First-principles data

Compound, Space group, Functional, Remark, ΔEf [eV atom⁻¹]
orthorhombic AlGa2CoIr2Ti3, Amm2, PBEsol, -, -0.75
orthorhombic NbTaZnN4, Imma, WC, -, -0.83
tetragonal AlCu3Ni4, I4/mmm, N12, doubtful: it includes the strain energy of another functional's geometry, -0.20
tetragonal Sc4Y3N7, I4mm, SevenNet-l3i5+D3(BJ) (machine-learned potential), -, -1.94
monoclinic HgPbSn3Se5, Cm, MACE-MPA-0 (machine-learned potential), -, -0.39
triclinic IrRu5Nb4, P-1, LDA, doubtful: it includes the strain energy of another functional's geometry, -0.22
orthorhombic Bi8Mg4EuSr3, Amm2, MACE-MPA-0 (machine-learned potential), -, -0.59
orthorhombic SnCdAsP, I2_12_12_1, r2SCAN+rVV10, -, -0.14
tetragonal GaNi2Si, P4/mmm, WC, doubtful: it includes the strain energy of another functional's geometry, -0.43
hexagonal Mo3BaSe3, P6_3/m, vdW-DF3-opt1, doubtful: it includes the strain energy of another functional's geometry, -0.87
Ti2Pt2InSb, I-42d, HSE06, -, -0.94
tetragonal NiPdHf, I4mm, PET-OMat-S (machine-learned potential), -, -0.61
monoclinic Tl2RbClBr2, Cm, r2SCAN, -, -1.44
tetragonal Cd2AgBSe4, I-4, r2SCAN, -, -0.41
monoclinic Na5Cl4Br, C2/m, MACE-MPA-0 (machine-learned potential), -, -1.87
orthorhombic NiPt3, Pmmm, PET-OMat-S (machine-learned potential), -, -0.04